DFT (PBEsol) gives the band of the rock of CH3 bonded to N (mixed with the rock of CH3 bonded to C; rock of CH2 bonded to C and N; the higher in wavenumber of 2 such; one mode per cell) at the reacting site after the step (O)2Hf(NEtMe)2* + H2O → (O)2Hf(NEtMe)(OH)* + HNEtMe (earlier: Hf(NEtMe)4 binds at O-H and loses NEtMe as HNEtMe, then the grafted group loses NEtMe as HNEtMe to another O-H) on a-SiO₂ surface at a coverage of 4.1 OH/nm² (1.5 nm² cell) (remark: such values missed their lab check in r2SCAN+rVV10; one small patch, and a learned potential made the glass; the product may have lower forms) a harmonic wavenumber of 1189 cm-1.